compound  method  remark  result
hexagonal dihafnium sulfide (10-12) on tetragonal dihafnium silicide (001)  r²SCAN+rVV10  -  work of separation W_sep 3.29 J/m2; closest atomic contact across the interface 2.62 Å; contact potential difference -0.84 eV
rhombohedral PdCoO2(0001) on rhombohedral calcium carbonate (10-14)  r²SCAN+rVV10  this method failed a lab check: work of separation  work of separation W_sep 1.41 J/m2